Computed values

BEEF-vdW + harmonic transition-state theory on rescaled rev-vdW-DF2 geometries and vibrations gives O out-diffusion at the Rh(111) surface (O_sub → O_ads at 1.8 atoms nm⁻², minimum-energy sites, subsurface site taken within the first 2.15 Å) a base-10 logarithm of the rate constant in s⁻¹ at 200 °C of 9.0, a base-10 logarithm of the rate constant in s⁻¹ at 300 °C of 9.7 and a base-10 logarithm of the rate constant in s⁻¹ at 400 °C of 10.3.
r2SCAN+rVV10 + harmonic transition-state theory on rescaled rev-vdW-DF2 geometries and vibrations gives inward diffusion of N at the Ru(10-10) surface (1.4 N atoms/nm², from its most stable site on the surface to that up to 2.15 Å deep) a base-10 logarithm of the rate constant in s⁻¹ at 200 °C of -4.7, a base-10 logarithm of the rate constant in s⁻¹ at 300 °C of -1.6 and a base-10 logarithm of the rate constant in s⁻¹ at 400 °C of 0.6.